Calculated properties

crystal  space group  functional  mean formation energy of a set of vacancies [eV]
YFe3Al2  Cmmm  r2SCAN  2.03
Fe₃Ir₁₃  Amm2  r2SCAN  1.58
MnRhGe  Ima2  r2SCAN  1.07
UNiIr₂  P4/mmm  r2SCAN  1.53
TiRe₃  P4/mmm  r2SCAN  2.07
Tb₅Au₂Bi  I4/mcm  r2SCAN  1.44
Mg₂CuZn  Fm3̄m  r2SCAN  0.06
VFeSb  F-43m  r2SCAN  1.69
LaMg4Al2  P42/mnm  r2SCAN  1.11
Ca2Pd2Al  C2/c  r2SCAN  1.56
Fe4Al3Si  P4/mmm  r2SCAN  1.12
Sc₄Ag₃Al  P4/mmm  r2SCAN  1.34
MgZnGe  P4/nmm  r2SCAN  0.16
TiCoSi  Pnma  PBEsol  2.50
A15 trimolybdenum silicide  Pm3̄n  r2SCAN  2.41
Sc3ReSi3  P21/c  r2SCAN  2.24
L10 manganese aluminum  -  r2SCAN  1.84
Fe₂Ga₃  P3̄m1  r2SCAN  0.95
BaCo2Si2  I4/mmm  r2SCAN  1.93
MnFe₂Sn₃  Cmmm  r2SCAN  1.08
Cu₇Ge  Fm3̄m  r2SCAN  0.84
PrNiGe  I4₁md  r2SCAN  2.03
CaLuIr₄  F4̄3m  r2SCAN  1.78
LaRh₄Ge₆  I4̄2m  r2SCAN  0.82